Simulation summary

clean (110) surface of molybdenum, C atom (in C6H6N; bonded to H and 2 C, and to 2 Mo of the surface; one of 2 alike) of the adsorbed product of the step aniline → NHPh* + H* (aniline dissociates at a bond to H), surface coverage 0.89 nm⁻² / PBEsol ΔSCF on r2SCAN+rVV10 geometries (remark: its lab check passed, but had no case like this; the product may have lower forms) / core-level C 1s binding energy (from the Fermi level, calibrated to one measured line): 284.68 eV
isolated neutral P–Y diatomic system, lowest state identified, atoms colliding head-on, vs. initial relative kinetic energy / scalar-relativistic ωB97M-V (remark: not checked against measurements) / distance of closest approach (at 1000 eV): 0.524 Å / distance of closest approach (at 3000 eV): 0.3488 Å
Ir [Fm-3m], I migration by the interstitial mechanism, on the way I takes a site of Ir and pushes that atom out, at the highest saddle for diffusion in three dimensions, I next to 4 Ir, host Ir displaced off the lattice sites / r²SCAN / shortest I-Ir distance: 2.24 Å / distance of I from the nearest ideal Ir site (a vacated one): 1.33 Å / length of I's hop: 1.29 Å
m-HfO2, hydrogen interstitial paired with nitrogen substituting for oxygen, 3-fold Hf-coordinated O site, mean distance 2.08 Å, total magnetic moment 1 μB for q = +3 and 0 μB for q = +2, metastable configuration for q = +2 / HSE (remark: one charge is never the lowest (negative U); it has rearranged away from the named sites; the pair isn't bound at some charges) / transition level above valence band (+3/+2): 1.94 eV / transition level below conduction band (+3/+2): 3.78 eV
freestanding AlN thin film with (11-20) orientation and 10 cation layers derived from the wurtzite structure (P63mc), 3 H2O adsorbed on each surface per 27 Å² cell / r2SCAN on r2SCAN+rVV10 geometries (remark: the same calculation in r2SCAN+rVV10 missed its lab check) / surface energy (mean of both faces, relative to the crystal and free H2O at 0 K): -2.45 J/m² / energy change from the bare film (per H2O taken up, negative if favorable): -2.773 eV
InGaZnO4 glass, one He atom, at the migration bottleneck of one glass model, inside a ring with 2 Ga, 2 Zn and 4 O members, centred 1.26 Å from the nearest atom before gas insertion, tightest contact 2.07 Å from guest He to host O / transition-state theory on r2SCAN+rVV10 (remark: not checked against measurements; a learned potential made the glass; bonds of the glass change; the energy may include a settling of the glass; uncertain by an order of magnitude or more; a real film may be far more permeable) / log10 of the permeability in mol/(m s Pa) (that cell's, dilute gas, 25 °C): -43.6 / log10 of the permeability in mol/(m s Pa) (that cell's, dilute gas, 200 °C): -32.4 / log10 of the permeability in mol/(m s Pa) (that cell's, dilute gas, 400 °C): -26.8
EtI adsorbed on bare Co(0001), molecularly adsorbed at 1.19 per nm² / r2SCAN+rVV10 (remark: at best metastable, as a reacted form is lower in r2SCAN+rVV10) / shortest bond from adsorbate I to surface Co: 2.61 Å / largest change in I-C bond length on adsorption: 0.084 Å / largest change in C-C bond length on adsorption: -0.009 Å / largest change in C-H bond length on adsorption: 0.006 Å
the reaction SiHOH* → OH* + SiH* on Ru(0001) / harmonic transition-state theory on r2SCAN+rVV10//rev-vdW-DF2 (remark: the same calculation in rev-vdW-DF2 missed its lab check on barriers; the barrier may be far too high, as the path may not begin at the reactant's lowest pose) / log10 of the backward rate constant in s⁻¹ (300 °C, per site at unit coverages): 7.5